Within DSH, Sb substituting for Bi in CsLiTlBi (space group R3m) (1 in 8) is found to have a theoretical largest Eg near the Fermi energy of 0.771 eV and a theoretical energy gap between occupied and unoccupied states of 0.771 eV.
A neutral native O interstitial in orthorhombic ordered Sr₀.₅Ca₀.₅Ga₂O₄ (space group Imm2, orthorhombic) (calculated in a cell of 28 atoms) was studied in HSE06, where its theoretical largest Eg near the Fermi energy equals 4.456 eV and its theoretical energy gap between occupied and unoccupied states equals 4.456 eV.
A neutral native Sr interstitial in trigonal ordered Ba₀.₅Sr₀.₅Al₂O₄ (space group P3̄1m, trigonal) (calculated in a cell of 42 atoms) was studied in HSE06, where its theoretical largest Eg near the Fermi energy equals 5.475 eV and its theoretical energy gap between occupied and unoccupied states equals 0.691 eV.
trigonal ordered Hf₀.₇₅Ti₀.₂₅S₀.₅Se₁.₅ (space group P3m1, trigonal) was studied in HSE06+D3(BJ), where its theoretical largest Eg near the Fermi energy equals 0.766 eV and its theoretical energy gap between occupied and unoccupied states equals 0.766 eV.
Within mBJ, a neutral vacant Rh site in spinel CdRh₂O₄ (calculated in a cell of 28 atoms) is found to have a theoretical largest Eg near the Fermi energy of 0.745 eV and a theoretical energy gap between occupied and unoccupied states of 0.298 eV.
P substituting for Sb in Ga7As5Sb2 (space group Imm2) (1 in 4) was studied in mBEEF, where its theoretical largest Eg near the Fermi energy equals 0.389 eV and its theoretical energy gap between occupied and unoccupied states equals 0.389 eV.
In experiments on undoped Cd4GeSe6 (Cc), the band gap is 1.77 eV (single crystal, direct, photocurrent quantum yield spectra). Cd-site In (site 2 of 4) in monoclinic Cd₄GeSe₆ (space group Cc, monoclinic) (1/16 substitution) was studied in PBEsol, where its theoretical largest Eg near the Fermi energy equals 0.475 eV and its theoretical energy gap between occupied and unoccupied states equals 0.000 eV.
rhombohedral PbBi₂S₄ (space group R3̄m, rhombohedral) was studied in optB86b-vdW, where its theoretical largest Eg near the Fermi energy equals 0.820 eV and its theoretical energy gap between occupied and unoccupied states equals 0.820 eV.
Measurements on undoped SiC (2H, P63mc) find a band gap of 3.2 eV. C-site S in wurtzite SiC (1/18 substitution) was studied in HSE06, where its theoretical largest Eg near the Fermi energy equals 2.689 eV and its theoretical energy gap between occupied and unoccupied states equals 0.000 eV.
Within GW (G₀W₀@r2SCAN), MgZn2Te3 (space group I-4m2) is found to have a theoretical largest Eg near the Fermi energy of 2.675 eV and a theoretical energy gap between occupied and unoccupied states of 2.675 eV.
Zn-site Hg in trigonal Mg₅ZnO₆ (space group P3̄m1, trigonal) (1/4 substitution) was studied in HSE06, where its theoretical largest Eg near the Fermi energy equals 3.934 eV and its theoretical energy gap between occupied and unoccupied states equals 3.934 eV.
Br-site Se in hexagonal NaIBr₂ (space group P6₃/mmc, hexagonal) (1/16 substitution) was studied in HSE06, where its theoretical largest Eg near the Fermi energy equals 1.578 eV, its theoretical energy gap between occupied and unoccupied states equals 0.000 eV, its total spin magnetic moment of the cell equals 1 Bohr magnetons and its highest spin moment of any atom equals 0.331 Bohr magnetons.